Zr2V3W [R-3m], neutral V-on-W antisite, 24-atom cell, from the pure elements by r2SCAN+SOC → ΔE_f 0.55 eV
TaIr2Cu [I4/mmm], (100) surface, 7.9 Å film by DFT (r2SCAN) → work function Φ 4.77 eV
Al₃Cu₂NiY₃ [P-62m], (10-10) surface plane, 18.0 Å thick by DFT (LDA) → calculated bandgap energy 0.00 eV
Rh₁₄FeV [P4/mmm], neutral Rh vacancy (Vac_Rh) (site 1 of 5), 32-atom supercell, elemental reference states by DFT (r2SCAN) → ΔE_f 1.83 eV
Al₃Rh₂ [P-3m1], (10-10) surface plane, 10.8 Å thick by DFT-PBEsol → surface formation energy 2.15 J/m^2
ordered InP₀.₅As₀.₅ [Cm], (010) surface plane, 10.6 Å thick by hybrid DFT (HSE06) → conduction band minimum below the vacuum level 3.91 eV
ordered Cd₀.₅Hg₀.₅S [Pna2₁] by sX-LDA → calculated smallest direct gap 1.005 eV
RuNb₇ [I4/mmm], (100) surface plane, 6.9 Å thick by DFT-PBEsol → work function Φ 4.62 eV
GaNi₆Fe [P4/mmm] by DFT (r2SCAN) → net spin moment 0.78 μB/atom
ordered Ga₀.₇₅Al₀.₂₅BN₂ [Cm], neutral N vacancy (VN) (site 5 of 6), calculated in a cell of 32 atoms by rVV10 → net magnetic moment of the simulation cell (spin only) 1 μB, largest local magnetic moment (spin contribution) 0.073 μB
RuB [P6₃/mmc], (10-10) surface plane, 7.4 Å thick by DFT-PBEsol → work function Φ 5.17 eV
V₃WTa₂C₆ [C2/m], neutral Ta vacancy (Vac_Ta), 24-atom supercell, elemental reference states by DFT-PBEsol → ΔE_f 4.52 eV
Zr₅Te₄ [I4/m] by hybrid DFT (HSE06) → electronic DOS in a window of about ±0.4 eV centered on the Fermi energy 0.530 states/eV per atom
Cu2Sb-type MnAlGe [P4/nmm], V substituting for Mn, 1 in 8 by DFT (r2SCAN) → substitution energy -0.24 eV
Al₂O₃ [C2/c], (010) surface plane, 11.5 Å thick by r2SCAN+D3(BJ)-ATM → conduction band minimum below the vacuum level 3.07 eV [measured: Al2O3 (phase not stated): electron affinity = 1.35 eV]
Ir₃Si, thin (101)-oriented layer, about 11 Å thick, with platinum in place of the outermost iridium by OFR2 → work function Φ 5.11 eV